Calculated properties

With r²SCAN+rVV10 + harmonic transition-state theory on rescaled r²SCAN geometries and vibrations, we obtain for migration of the helium interstitial in Ni2Si (nickel silicide) [Pnma] (in the fastest direction, along [010], under 1 bar of He, as if the solution stayed dilute and no compound formed) (remark: not checked against measurements; an unconverged hop may be higher) a log10 permeability in atoms/(m·s) at 100 °C of -55.0, a log10 permeability in atoms/(m·s) at 400 °C of -23.3 and a log10 permeability in atoms/(m·s) at 800 °C of -8.6.
Calculations on a 4-atom tin cluster supported on monolayer PtSe2 in the 1T phase (lowest form found, unreacted with the surface) with rev-vdW-DF2 (remark: the same calculation in r2SCAN+rVV10 missed its lab check; the program warned about an electronic state) yield an average energy per atom needed to remove all atoms of the cluster from the surface to vacuum as free atoms of 2.65 eV.
With HSE06 on r²SCAN+rVV10 geometries, we obtain for antipolar orthorhombic (Pbca) ZrO2 with Ca on 3.12% of the cation sites and W on 3.12% of the cation sites (stress-free, one quasi-random Zr30CaWO64 cell) (remark: not checked against measurements) a highest occupied electronic level measured from that of the polar Pca2_1 structure, with energies lined up at the anions of -0.13 eV and a conduction band edge relative to that of the polar Pca21 phase, with levels aligned at the anions of -0.06 eV.
Calculations on the band of the Si-O stretch of OH bonded to Si (mixed with the bend of OH bonded to Hf and Si; bend of OH bonded to Si; the higher in wavenumber of 2 such; one mode per cell) at the reacting site after the step Hf-O-H* + SiH3(NiPr2) → Hf-O-SiH3* + HNiPr2 (earlier: HfCl4 binds at O-H and loses Cl as HCl, then H2O replaces the grafted group's Cl with OH, releasing HCl (three times)) on α-cristobalite SiO2(101) surface with 4.9 single silanol groups per nm² (1.6 nm² cell) with rev-vdW-DF2 (remark: such values missed their lab check in r2SCAN+rVV10; the product may have lower forms) yield a ν̃_harm of 967 cm^-1.
With harmonic transition-state theory on RPBE//rev-vdW-DF2, we obtain for the reaction Cu(iPr-amd)* → Cu* + iPr-amd* on Al-terminated θ-CuAl2(001) precovered with 1.1 iPr-amd per nm² (1.83 nm² cell, iPr-amd: N,N'-diisopropylacetamidinate) (remark: the barrier may be too high, as the path starts above the reactants' lowest state; the saddle has no imaginary mode on a rigid slab; the surface itself rearranges; the layer rearranges into a higher form than its reference, and a lower one may exist; may be too fast, as any rise to the separated fragments isn't counted) a 200 °C forward rate constant, log10(k/s⁻¹) of 2.3, a 300 °C forward rate constant, log10(k/s⁻¹) of 4.3, a 400 °C forward rate constant, log10(k/s⁻¹) of 5.7 and a log10 of the reactive uptake coefficient at 300 °C, excluding site blocking by the layer of 0.0.
Calculations on substitutional chromium on the boron site (Cr_B) in BN [F-43m] (charge 0, spin 3/2, about C2v symmetry, nucleus: B with 4 N at 1.53 to 1.59 Å, 2.55 Å from the atom with the most spin, mean of 4 alike) with HSE06 hybrid DFT (remark: in a test radical the isotropic part was over 25% off the all-electron value) yield an isotropic ¹¹B hyperfine coupling constant of 3.96 MHz and a dipolar hyperfine coupling T of ¹¹B (A∥ = a_iso + 2T) of 1.49 MHz.
Calculations on the band of the scissor of NH2 bonded to Si (4 modes per cell) at the reacting site before the step N-H* + SiMe3(NMe2) → N-SiMe3* + HNMe2 on amorphous Si3N4 with 4.3 NH2 and 4.3 NH per nm² (1.2 nm² cell) with GGA-PBEsol (remark: such values missed their lab check in r2SCAN+rVV10; one small patch, and a learned potential made the glass) yield an intensity-weighted band center in the harmonic approximation of 1481 cm^-1.
With HSE06 on r²SCAN geometries, we obtain for an O atom (bonded to 1 In, 1 Ga and 1 Zn; 3.58 Å from the defect) at an O vacancy (charge +2; the missing O was bonded to 1 In, 1 Ga and 2 Zn; nearest metals Zn at 1.9 Å, Ga at 2.0 Å, Zn at 2.4 Å, In at 2.5 Å and Ga at 3.2 Å) in amorphous InGaZnO4 (a-InGaZnO4) (remark: such values missed their lab check; a learned potential made the glass) a ¹⁷O QCC (C_Q) of 5.39 MHz.
Calculations on one adsorbed O atom on an Mg(0001) substrate with GGA-PBEsol (remark: the same calculation in r2SCAN+rVV10 missed its lab check on barriers) yield a lowest hopping diffusion barrier of 0.794 eV.
With HSE06 + one-dimensional multiphonon theory, we obtain for a complex of a lattice vacancy and hydrogen in an interstitial position (Vac_C–H_i) in cubic diamond (C) (net spin 0 μB at charge +1 and 1 μB at charge 0) (remark: may be a broken-symmetry spin state; other routes probably dominate; such values missed their lab check badly, and real capture can be far faster) a direct multiphonon hole capture cross-section at room temperature, charge state 0 of 1.4e-16 cm², a direct multiphonon hole capture cross-section at 150 K, charge state 0 of 1.8e-16 cm², a direct multiphonon hole capture cross-section at 450 K, charge state 0 of 1.4e-16 cm², a hole capture coefficient Cp at room temperature by direct multiphonon capture, initial charge state 0 of 2e-09 cm³/s and a local Arrhenius activation energy of the cross-section for capturing a hole at charge 0, near 300 K of 0.00 eV.
With r2SCAN meta-GGA, we obtain for a complex of substitutional beryllium on the aluminum site and substitutional silicon on the aluminum site (Be_Al–Si_Al) in 2H-AlN (charge 0) (remark: such values missed their lab check) a N 1s binding energy shift relative to defect-free bulk in the initial-state approximation (single atom 1.0 Å from the defect centre) of 0.25 eV, an initial-state N 1s core-level binding energy shift relative to the pristine crystal, averaged over 2 atoms at 2.4 Å from the defect center (lower value of 2 inequivalent site types at that distance) of -0.45 eV, a N 1s BE(defective) − BE(pristine), initial state only, 2-atom mean for the higher-valued of 2 kinds of site at 2.4 Å from the defect centre of 0.71 eV, an initial-state N 1s core-level binding-energy shift relative to the perfect crystal (single atom 3.2 Å from the defect center, lower value of the 2 inequivalent sites at that distance) of -0.42 eV and an initial-state N 1s core-level binding energy shift relative to the pristine crystal for an atom 3.2 Å from the defect center (higher value of 2 inequivalent site types at that distance) of 0.77 eV.
With RPBE ΔSCF on r²SCAN+rVV10 geometries, we obtain for a Cl atom (bonded to W, and to Ti of the surface; one of 4 alike) of intact adsorbed WCl5 on bare, unpassivated (001) surface of the C54 polymorph of TiSi2 (coverage 0.64 per nm²) (remark: its lab check passed, but had no case like this; the thin slab distorts; the surface is metastable, as it has a lower form; at best metastable, as a reacted form is lower) a Cl 2p3/2 BE (vs. EF, one-point calibration to experiment) of 198.70 eV.
With HSE06 on r²SCAN geometries, we obtain for a Zn atom (bonded to 4 O; 3.75 Å from the defect) at interstitial H (charge -1; as H on metal; nearest metals Zn at 1.6 Å, Zn at 1.7 Å, In at 3.3 Å, Zn at 3.5 Å and In at 3.6 Å) in amorphous In-Zn mixed oxide with a molar In-to-Zn ratio of 1:1 (remark: such values missed their lab check; a learned potential made the glass; usually not the lowest form at this charge) a nuclear quadrupole coupling constant C_Q of ⁶⁷Zn of 18.0 MHz.
Calculations on near-surface diffusion of H away from the bulk in Al/Ru-terminated RuAl(110) (1.3 H atoms/nm², from its most stable site up to 2.15 Å deep to that on the surface) with r²SCAN+rVV10 on rescaled rev-vdW-DF2 geometries (remark: not checked against measurements; the slab may have a lower magnetic state) yield an overall electronic energy barrier (w/o ZPVE) of 0.00 eV.
With r²SCAN+rVV10, we obtain for polar orthorhombic HfO2 (space group 29) with cation-site Y at 12.5% and compensating O vacancies on 3.12% of the O sublattice ((111) film at +2% biaxial strain, one quasi-random Hf28Y4O62 cell, lowest unconstrained path found for polarization reversal in 32 formula units) (remark: not checked against measurements) a barrier height for polarization switching of 30.0 meV per formula unit.
With r2SCAN meta-GGA, we obtain for an N atom (bonded to 5 Ti at 2.05 to 2.15 Å and 1 Al at 2.32 Å; bonded to the added Al; in the electrode's outer plane) at Al on Zr's site (2.4 Å into the monoclinic ZrO2(010) from the electrode's outer plane) in a stack of monoclinic ZrO2(010) between TiN(001) electrodes (remark: one small model of the interface; the stack has a lower, rebuilt form; includes a wider rearrangement of the stack; the stack's own moments are left out) a q_Bader(N) in the ground state of -1.82 e.
With r2SCAN meta-GGA, we obtain for Ge at the Σ19 (116)[1-10] symmetric tilt grain boundary in bcc Mo (substituting for Mo 1.6 Å from the boundary plane, one solute atom per 0.61 nm²) (remark: this method missed its lab check) a dopant or impurity segregation energy, bulk Mo substitutional site as zero (negative if trapped) of -0.47 eV.
With PBE0-D3(BJ)/SMD//B3LYP-D4, we obtain for the aqueous oxidation of the Si-B bond of Si(OH)3-BH3⁻ (a cluster model of boron-doped silicon) by H2O2 (3 further explicit waters, etchant at 1 mol/L, an alternative to the lowest path found, multistep oxidation) (remark: this method missed its lab check) a ΔG‡ at 25 °C (maximum rise in G from the reactants or any prior minimum) of 130.7 kJ/mol.
Calculations on cation–anion codoped Pca2₁ Hf0.5Zr0.5O2 (Sc on 6.25% of cation sites, H on 3.12% of anion sites) (stress-free, one quasi-random Hf15Zr15Sc2O62H2 cell, uniform polarization reversal through the tetragonal structure) with r²SCAN+rVV10 (remark: not checked against measurements) yield a barrier height for polarization switching of 58.7 meV per formula unit, an end-point energy difference of the switching path (final minus initial) at fixed dopant arrangement of 7.4 meV per formula unit and a half the switched polarization along c of 51.3 μC/cm2.
With GGA-PBEsol, we obtain for the step along [1-12] on the (110) surface of Ir [Fm-3m] (unreconstructed, one layer high, from the vicinal (11 9 -1) surface with terraces 11.1 Å wide, for the Ir atom with 6 neighbours within 3.25 Å) an outward displacement from the bulk position normal to the vicinal surface of -0.20 Å, an average relative bond-length change Δd/d_bulk of -3.8 % and an εd − EF (occupied states only) of -2.84 eV.
With a mean-field microkinetic model on optB88-vdW//rev-vdW-DF2 (worse than guessing on published processes), we obtain for the thermal ALD cycle Ti(CH3)Cl3 → purge → Si2H6 → purge for Ti5Si3 on the Si/Ti-terminated (0001) surface of Ti5Si3 (doses: 10 Pa for 2 s then 100 Pa for 10 s, with 5 s purges) (remark: this model missed its lab check; growth from the precursor alone may be false; the model has no sink for the precursor's carbon, so any that stays limits growth; saturation is unsure, as dense layers rebuild the surface; no growth of Ti5Si3, with solid SiC favoured; that may be false, as this functional puts deposition too far uphill) a net Si loading per cycle at T = 200 °C of 0.00 atoms/nm², a net Ti loading per cycle at T = 200 °C of 0.00 atoms/nm², a net Si loading per cycle at T = 300 °C of 0.00 atoms/nm², a net Ti loading per cycle at T = 300 °C of 0.00 atoms/nm², a net Si loading per cycle at T = 400 °C of 0.00 atoms/nm² and a net Ti loading per cycle at T = 400 °C of 0.00 atoms/nm².
Calculations on a C atom (in C6H8N, which has no bond to the surface; bonded to H and 2 C; one of 5 alike) of reacted aniline (turned into C6H8N (with H from the slab, with no bond to the surface)) on GaN(0001) with three OH and one H2O per four outermost Ga atoms, one on each (coverage 0.95 per nm²) with r²SCAN ΔSCF on r²SCAN+rVV10 geometries (remark: not checked against measurements; the slab has an unscreened polarization field; the surface is metastable, as it has a lower form; other products may be lower) yield a C 1s core-level shift (CLS) vs. C bonded to H and 2 C in gas-phase aniline, averaged over 5 such atoms of 0.33 eV, an initial-state part of the C 1s shift (relative to C bonded to H and 2 C in gaseous aniline, a mean over 5 such atoms) of 1.10 eV and a final-state (screening) part of the C 1s shift (relative to C bonded to H and 2 C in gaseous aniline, a mean over 5 such atoms) of -0.77 eV.
Calculations on GaN (wurtzite), Mg content 12.5% and W content 4.17% of cation sites (stress-free, one quasi-random Ga40Mg6W2N48 cell) with DFT-LDA (remark: not checked against measurements) yield a static dielectric constant perpendicular to c at fixed strain of 10.65 and a low-frequency dielectric constant for E ∥ c, clamped cell of 12.41.
With r2SCAN meta-GGA, we obtain for Ta at the coincidence interface of Ru(0001) with N-terminated wurtzite AlN(000-1) (most stable site, one solute atom per 0.76 nm², matched at 4:3 surface cells, rotated by 30°, AlN strained by 0.5% and 0.5%) (remark: an idealized interface, with no sites tried inside the AlN) a nearest N neighbor distance of the Ta solute of 2.33 Å, a nearest Ru neighbor distance of the Ta solute of 2.60 Å, a nearest Al neighbor distance of the Ta solute of 2.88 Å, a q_Bader of the Ta solute of 1.68 e, a Hirshfeld spin moment of the Ta solute of 0.00 μ_B and a Voronoi volume VV of solute Ta of 13.3 Å^3.